Calculated properties

DFT (PBEsol) predicts that MnO3Zr (R-3) (at the lattice parameters of MnTiO3) (remark: doubtful) has a directional harmonic mean hole mass ⟨1/m_h*⟩⁻¹ of 2.291 mₑ. DFT (r2SCAN) predicts that C2MoW (Pmm2) (-1.6% axial strain in the [010] direction) has a lattice constant a of 2.837 angstrom, a lattice parameter b of 2.869 angstrom, a c lattice constant of 5.076 angstrom, a calculated density of 12.21 g/cm3, an average nearest-neighbour interatomic distance of 2.190 angstrom and a distance from tungsten to the closest atom in its first coordination shell of 2.188 angstrom. DFT (LDA) predicts that GeSi5N8 (Pm) has an electron effective mass m* of 0.50 mₑ. DFT (LDA) predicts that Fe2Si2Y (I4/mmm) has a calculated VBM–CBM gap of 0.0 eV. DFT (PBEsol) gives alpha-quartz-type BeF2 a calculated min. direct gap of 8.526 eV. HSE06@PBE gives corundum-type In2O3 (R-3c) a calculated min. direct gap of 2.405 eV. Experiment gives In2O3 (cubic, Ia-3) a band gap of 2.8 eV (direct). DFT (PBEsol) predicts that As3B5InN3 (Cm) has a mean bond length between the In site and its 3 nearest neighbours of 2.286 angstrom. GW (G0W0@PBEsol) gives 3R-MoSe2 (ε_biax = +1.5% in the (0001) plane) a calculated min. direct gap of 1.815 eV. Experimentally, unstrained MoSe2 (P63/mmc) has a smallest direct gap of 1.57 eV (300 K, A exciton transition energy, exciton binding not added).